Calculated properties

Calculations on a Ni atom occupying an Al lattice site in α-alumina in R-3c, #167 (lowest-energy configuration for each charge state) with HSE06 (remark: the supercell may bias an open shell's anisotropy; not checked against measurements) yield a slope of the formation energy with tensile biaxial strain in the (001) plane (charge -1, Fermi level at the valence band top) of -205 meV/% and a slope of the formation energy with tensile strain under uniaxial stress along [100] (charge -1, Fermi level at the valence band top) of -72 meV/%. Calculations on the Cl adatom on the (111) surface of Cu (copper) in Fm-3m, #225 (surface: vicinal (332) (unreconstructed), step: B (close-packed, triangular microfacet), terrace width: 11.7 Å, coverage: 1 Cl/7.6 Å of step, site: mid-terrace hcp hollow, coordination: 3 Cu_terrace) with RPBE on rescaled PBEsol geometries (remark: not checked against measurements) yield an energy relative to its best terrace site of 0.00 eV. Calculations on the reaction NH3* + F* → NH2* + HF* on Mo(111) with harmonic transition-state theory on RPBE//rev-vdW-DF2 yield a log10 of the backward rate constant in s⁻¹ (300 °C, per site at unit coverages) of 11.0. With r2SCAN ΔSCF on r2SCAN+rVV10 geometries, we obtain for a C atom (in C4H12N2Si; bonded to 3 H and N; one of 3 alike) of the adsorbed product of the step O-SiH(NMe2)2* + H → O-SiH(NMe2)(NMeCH2)* + H2 (earlier: SiH(NMe2)3 binds at O-H and loses NMe2 as HNMe2) on α-cristobalite SiO2(101) with 4.9 single silanols per nm² (coverage 0.61 per nm²) (remark: not checked against measurements; the product may have lower forms) a core-level C 1s binding-energy shift (relative to C bonded to 3 H and N in gaseous SiH(NMe2)3) of 0.14 eV, an initial-state part of the C 1s shift (relative to C bonded to 3 H and N in gaseous SiH(NMe2)3) of 0.67 eV and a final-state (screening) part of the C 1s shift (relative to C bonded to 3 H and N in gaseous SiH(NMe2)3) of -0.53 eV. Calculations on interstitial Au in diamond-cubic Ge in Fd-3m (in the growth that favours it most, with chemical potentials relative to the elements of 0 eV for Au) with r2SCAN with HSE06 band edges (remark: an unsure finite-size correction; a lower state may be missing; not checked against measurements) yield a formation energy with Fermi level at valence band top (charge +1) of 2.40 eV and a formation energy with Fermi level in mid gap of 2.77 eV. Calculations on the dissociation of adsorbed RuO4 into adsorbed RuO3 and O on H-precovered Ru(0001) (11.8 H atoms per nm²) (1.02 nm² surface supercell) with rev-vdW-DF2 (remark: this method missed its lab check on clean surfaces' barriers) yield an energy of the transition state relative to the gas-phase reactant of -3.18 eV. Calculations on wurtzite Al0.75Sc0.25N with Zn on 8.33% of the cation sites and O on 8.33% of the anion sites (fully relaxed, one Al32Sc12Zn4N44O4 SQS, uniform switching through the layered hexagonal (P6_3/mmc) structure) with r2SCAN yield a spontaneous polarization (half the charge switched along c) of 113.6 μC/cm². With ωB97M(2)//PBE0-D3(BJ), we obtain for the gas-phase reaction InEt3 → InEt2 + Et (remark: not checked against measurements) a bond dissociation enthalpy at 298 K of 244.6 kJ/mol. Calculations on a C atom occupying a Sn lattice site in rutile tin dioxide (charge-neutral defect, C relaxed from the lattice site to an interstitial-like position next to a vacancy) with r2SCAN yield a distance from C to O (the 6th nearest O among the neighbors of C and of its starting site) of 3.03 Å and a stretching force constant between C and O (the 6th nearest O among the neighbors of C and of its starting site) of -0.5 eV/Å². Calculations on non-polar orthorhombic (Pbcn) Hf0.5Zr0.5O2 with Al on 12.5% of the cation sites and Nb on 12.5% of the cation sites (stress-free, one quasi-random Hf12Zr12Al4Nb4O64 cell) with PBEsol (remark: not checked against measurements) yield an energy relative to the polar Pca21 phase of 15.8 meV per formula unit. With r2SCAN on r2SCAN+rVV10 geometries, we obtain for an N atom (bonded to 2 C and Zr; N-C 1.45 Å, N-Zr 2.11 Å) of intact adsorbed ZrCp(NMe2)3 on p(2×2)-O/Ir(111) (0.25 ML, fcc hollow) (surface coverage 0.98 nm⁻²) (remark: the hole is probably overscreened in this small cell; a charge-transfer final state, so the main line may lie higher) a Bader charge of N (with the core hole, counting its charge) of -1.19 e and an adsorbate's gain of Bader electrons with the core hole (which overstates the charge transfer) of 0.67. Calculations on a vacuum-separated HfO2 (001) slab containing 6 cation layers and constructed from the monoclinic structure (space group P21/c) (1 NH3 adsorbed on each surface per 26 Å² cell) with HSE06 on r2SCAN+rVV10 geometries (remark: not checked against measurements; sensitive to the arrangement of H) yield a magnitude of the difference between its faces' vacuum levels of 0.19 eV and a change in ionisation energy from the bare film (from the bulk band edge, mean of both faces) of -1.37 eV.